First-principles data

Calculations on NaCaTlSn (F-43m) with PBEsol yield a polycrystalline longitudinal sound velocity of 3.309 km/s, a speed of sound (shear waves, polycrystal) of 2.015 km/s and a Debye characteristic temperature from elastic data of 221.2 K. With PBEsol, we obtain for KCrS2O8 (P-3, no. 147) a polycrystalline longitudinal sound velocity of 4.592 km/s, a speed of sound (shear waves, polycrystal) of 2.934 km/s and a Debye characteristic temperature from elastic data of 406.3 K.